Simulation summary

transition state of the gas-phase reaction Si(CH3)3(N(CH3)2) + Si(OH)2(OSiH3)2 → Si(CH3)3(OSi(OH)(OSiH3)2) + HN(CH3)2, singlet path; second reactant: a molecular model of a geminal silanol; surface modeled: silica; ωB97X-D3(BJ); forming H–N bond length: 1.04 Å; MBO of the forming H–N bond: 0.84
ferroelectric t-KNbO3(001) (P4mm) between (001)-oriented silver plates with no voltage across them, 16 cation planes thick, ending in NbO2 below and KO above, fcc Ag strained to fit the film, abrupt single-domain model, polarized toward the top interface, reached by spontaneous reversal from the opposite polarity, at the interface that the polarization points toward; r2SCAN+rVV10 (remark: not checked against measurements); areal density of K(film)–Ag(electrode) contacts: 31.7 per nm²; length of the shortest contact between potassium in the film and silver in the electrode: 3.05 Å; average K(film)–Ag(electrode) contact distance: 3.75 Å
AlN(0001) with 0.75 ML NH2 + 0.25 ML NH3 on the surface Al atoms, reaction Mo(CO)6 → Mo(CO)5* + CO, at a gas pressure of 10 Pa, in a 1.00 nm² simulation cell; transition-state theory on optB88-vdW//r2SCAN+rVV10 (remark: r2SCAN+rVV10 missed its lab check on sticking probabilities; the polar slab has an unscreened field); log10 of the net rate per site in s⁻¹ at 150 °C, ignoring competing reactions: -10.1; log10 of the net rate per site in s⁻¹ at 250 °C, ignoring competing reactions: -8.1; log10 of the net rate per site in s⁻¹ at 350 °C, ignoring competing reactions: -6.7; log10 of the net rate per site in s⁻¹ at 450 °C, ignoring competing reactions: -5.7
c-Si, v_Si–Se_Si, net magnetization 2 μB (q = 0), 1 μB (q = -1); r2SCAN meta-GGA (remark: the spin is unsure; one charge would lose its carrier to a band; from an extrapolated curve; such values missed their lab check); ΔE_rel at q = -1, initial geometry q = 0: 0.13 eV; S_HR in charge state -1, from the geometry of charge state 0: 7.7
gas-phase reaction CH2CCHC(CH2)OH → CH2CCCCH2 + H2O; rev-vdW-DF2//PBE0-D3(BJ) (remark: the same calculation in ωB97M-V missed its lab check on main-group barriers); single-step activation enthalpy at 298 K: 290.2 kJ mol⁻¹
amorphous InGaZnO4 of low density (5.24 g/cm³), O atom (bonded to 1 In, 1 Ga and 1 Zn at 1.91 to 2.17 Å), defect-free, quenched sample 1; LAK on r2SCAN geometries (remark: such values missed their lab check; a learned potential made the glass); ¹⁷O quadrupolar coupling constant C_Q: 4.42 MHz
isolated neutral Ar–Ni atom pair, lowest electronic state found, interaction energy divided by the bare nuclear Coulomb repulsion; scalar-relativistic r2SCAN (remark: not checked against measurements); screening function at an interatomic distance of 1.8 Å: 0.000381; screening function at an interatomic distance of 2 Å: 0.000192; screening function at an interatomic distance of 2.2 Å: 8.49e-05; screening function at an interatomic distance of 2.4 Å: 4.07e-05; screening function at an interatomic distance of 2.6 Å: 2.09e-05; screening function at an interatomic distance of 2.8 Å: 1.01e-05
cubic NiAl (Pm-3m), Ti diffusing by the vacancy mechanism, on the Al sublattice, in a pair with one Al vacancy; r2SCAN meta-GGA (remark: not checked against measurements); solute–vacancy binding enthalpy at 0 K (positive when the pair is bound): 0.13 eV